Computed values

| crystal | symmetry | functional | reciprocal of the direction-averaged inverse hole effective mass [m_e] |
|---|---|---|---|
| CdMg2Se2Te4Zn3 | C2 | MVS | 0.423 |